Within PBE0-D3(BJ)/SMD//B3LYP-D4, the aqueous cleavage of the In-O bond of In(OH)2(H2O)-OZn(OH)(H2O)2 (a cluster model of an oxide of In, Ga, Zn or Sn, such as IGZO or ITO) by H2O2 (keeping its O-O bond) (1 M etchant, 3 more waters treated explicitly, bond from the metal to the incoming group forms first) (remark: this method missed its lab check; the change with temperature is unreliable; the metal has fewer neighbors than in many solids, so may react far more easily than its film; the metal may hold too few waters; ωB97M-V's barriers on metals are below measured ones; forms with a further bridge, which can be much lower, were left out) is found to have a log10 of the Eyring rate per bond in s⁻¹ (80 °C, 1 mol/L of etchant) of 7.2.
the gas-phase dissociative electron attachment e⁻ + PdCl2(tmeda) → PdCl(tmeda) + Cl⁻ (tmeda: tetramethylethylenediamine) was studied in PBE0-D3(BJ)//ωB97X-D3(BJ) (remark: not checked against measurements), where its thermochemical threshold energy at 0 K equals -0.18 eV.
An Y-on-Zr substitution in baddeleyite (zirconium(IV) oxide) (q = +1, S = 1, approximate C1 symmetry) was studied in PBEsol on HSE06 geometries (remark: a lower, rearranged state exists), where its net spin on all the O atoms equals 2.06 electrons, its net spin on all the Y atoms equals -0.01 electrons and its net spin on all the Zr atoms equals -0.06 electrons.
An ordered monolayer of the phosphonic acid C6H7O3P (R-PO(OH)2 → RPO3H* + H*, R = phenyl, H* on a surface anion) on bare tetragonal SrTiO3(001), TiO2-ended (2.2 molecules per nm², 2 per cell) was studied in rev-vdW-DF2 (remark: this kind of calculation missed its lab check; such tilts were far too large), where its mean tilt of the tails from the surface normal equals 18.5 degrees.